According to r²SCAN, the sigma-3 asymmetric tilt grain boundary (11-1)/(-1-15) with tilt axis [1-10] in fcc Rh (remark: this method missed its lab check) has a grain boundary energy of 1.271 J/m² and an excess volume per area of 0.23 Å. At the r²SCAN ΔSCF on r²SCAN+rVV10 geometries level, a Cl atom (bonded to 3 Co of the surface) of reacted AlMe2Cl (split into CH3Al (on Co), CH3 (on Co) and Cl (on Co)) on bare Co(0001) (coverage 1.19 per nm²) (remark: its lab check passed, but had no case like this; other products may be lower) shows a core-level Cl 2p3/2 binding energy (from the Fermi level, calibrated to one measured line) of 198.72 eV. At the r²SCAN+rVV10 on r²SCAN geometries level, an extra Ru atom in amorphous SiO2 with one OH group to six Si (charge +3, Fermi level at mid-gap, mean over cells' lowest sites) (remark: not checked against measurements; the glass is a bond-switching model) shows a solution energy (against bulk Ru) of 9.09 eV and a solution energy (against a free Ru atom) of 2.42 eV. According to r²SCAN + Boltzmann transport with a constant mean free path, TaFeP (Pnma) (r2SCAN structure, axes b < a < c) (remark: not checked against measurements) has a transverse orbital magnetoresistance Δρ/ρ (averaged over three axes, with field times mean free path at 100 T nm) of 1.4 %, a transverse orbital magnetoresistance Δρ/ρ (averaged over three axes, with field times mean free path at 1000 T nm) of 54 %, a longitudinal orbital magnetoresistance Δρ/ρ (averaged over three axes, with field times mean free path at 100 T nm) of 0.65 % and a longitudinal orbital magnetoresistance Δρ/ρ (averaged over three axes, with field times mean free path at 1000 T nm) of 14 %. At the LAK on r²SCAN geometries level, an In atom (neighbours O at 2.09, 2.09 and 2.28 Å; nearest metal Ga at 3.04 Å; 2.22 Å from the defect) with the most spin in its sphere at an O vacancy holding one H (charge 0; as H on metal; the missing O was bonded to 2 In and 1 Ga; nearest metals Ga at 1.8 Å, In at 2.2 Å, In at 2.3 Å, Ga at 3.0 Å and Ga at 3.4 Å) in amorphous indium gallium oxide with an atomic In:Ga ratio of 1:2 (remark: not checked against measurements; a learned potential made the glass; the isotropic part lacks core polarization; this form is never the stable one in HSE06) shows an isotropic ¹¹⁵In hyperfine coupling of 7875 MHz, a principal ¹¹⁵In hyperfine value (smallest in size) of 7772 MHz, a principal ¹¹⁵In hyperfine value (middle in size) of 7776 MHz and a principal ¹¹⁵In hyperfine value (largest in size) of 8078 MHz. At the r²SCAN+rVV10//rev-vdW-DF2 level, the loss of one F atom from adsorbed IrF5 to the Ir(111) surface, leaving IrF4* and F* (remark: this method puts whole depositions too far uphill) shows a reaction energy (each species adsorbed separately) of -0.21 eV. At the r²SCAN+rVV10 level, the reaction [C5H6O2]H* + Ru(dmpd)2 → [C5H6O2]Ru(dmpd)* + Hdmpd (Ru(dmpd)2 = bis(2,4-dimethylpentadienyl)ruthenium) at a full inhibitor layer of acetylacetone (enol) (bound by Hacac → C5H7O2* + ½ H2; 2.5 per nm²) on Ru (0001), bare (in-plane cell area 1.57 nm²) shows a reacting H-C distance at the transition state of 1.46 Å, a reacting Ru-O distance at the transition state of 2.27 Å, a reacting O-H distance at the transition state of 1.17 Å, a reacting Ru-C distance at the transition state (shortest of 5) of 2.16 Å and a reacting Ru-C distance at the transition state (longest of 5) of 3.56 Å. According to optB88-vdW//rev-vdW-DF2, Si-terminated NbSi2(10-12) slab with adsorbed cyclo[CH(SiH)CHCHCHCH] (remark: the same calculation in rev-vdW-DF2 missed its lab check) has a formation energy (against SiH4(g), CH4(g) and H2(g)) of 4.63 eV. According to scalar-relativistic CCSD(T), a pair of neutral Tc and Lu atoms in vacuum (state: lowest found, energy reference: free atoms) (remark: not checked against measurements; less sure, as one determinant describes the pair poorly) has an interaction energy (1.8 Å apart) of 0.820 eV. At the optB88-vdW//rev-vdW-DF2 level, the reaction 2 CoSi(s) + Si2H6(g) → 2 CoSi2(s) + 3 H2(g) (remark: not checked against measurements) shows an electronic reaction energy of -0.77 eV, a reaction free energy with each gas at 1 bar (200 °C) of -1.77 eV, a reaction free energy with each gas at 1 bar (300 °C) of -1.95 eV and a reaction free energy with each gas at 1 bar (400 °C) of -2.14 eV. According to r²SCAN-D4//PBE0-D3(BJ), the gas-phase reaction Al(CH3CH(CH3)O)I2 → Al(CH3)I2 + CH3CHO (remark: not checked against measurements) has a reaction enthalpy at 298 K of 161.5 kJ/mol. According to harmonic transition-state theory on r²SCAN+rVV10//rev-vdW-DF2, the elementary step Ti(CH3)F3* + H* ⟶ TiF3* + CH4* on Al-terminated γ-phase TiAl(110) (remark: the same calculation in rev-vdW-DF2 missed its lab check on barriers; the energy of spin polarization is rev-vdW-DF2's; a much lower path may exist; the slab's lower magnetic state isn't used) has a log10 of the backward rate constant in s⁻¹ (300 °C, per site at unit coverages) of 4.6.